1. amorphous SiO2 surface bearing 4.1 OH groups per nm², dicarbonyl(cyclopentadienyl)(ethyl)ruthenium adsorbed on a full inhibitor layer of (dimethylamino)trimethylsilane (bound by SiMe3(NMe2) + H* → SiC3H9* + C2H7N; 2.8 per nm²), less one molecule per cell,, 1.45 nm² cell, gas at 10 Pa: transition-state theory on ωB97M-V//r2SCAN+rVV10 (remark: not checked against measurements; one patch of a glass that a learned potential made; the slab has a lower form; with estimated vibrations) log10(equilibrium coverage) of the molecularly adsorbed species at 250 °C, as a fraction of sites and with reactions neglected -7.4
2. amorphous Si3N4 with 4.3×10¹⁴ cm⁻² NH2 and 4.3×10¹⁴ cm⁻² NH, bis(ethylcyclopentadienyl)ruthenium adsorbed on a full inhibitor layer of butylamine (bound by BuNH2 → C4H11N*; 1.7 per nm²), 1.16 nm² cell, gas at 10 Pa: transition-state theory on r2SCAN+rVV10 (remark: not checked against measurements; one patch of a glass that a learned potential made; the reference layer relaxed to a lower form; the slab has a lower form; with estimated vibrations) log10(equilibrium coverage) of the molecularly adsorbed species at 250 °C, as a fraction of sites and with reactions neglected -4.5